Simulation summary

TaNbTe2I2 (Cm), gap: HSE06, wavelength: 1064, thickness: 500 by r²SCAN+rVV10 with independent particles and HSE06's gap (remark: on HSE06's gap) => linear absorption coefficient at a wavelength of 1064 nm 30.23 per μm, theoretical maximum solar cell efficiency for a film 500 nm thick 29.4 %